{"compound": "vanadium molybdenum silicide VMo4Si3", "space_group": "No. 140", "system": "(1 1 0) facet, slab: large", "method": "BEEF-vdW, on RPBE's structures", "Cl adsorption energy (BEEF-vdW) [eV]": -1.68}
{"compound": "hafnium titanium carbide Hf2Ti3C4", "space_group": "No. 12", "system": "(3 1 -2) facet, slab: large", "method": "BEEF-vdW, on RPBE's structures", "Cl adsorption energy (BEEF-vdW) [eV]": -2.49}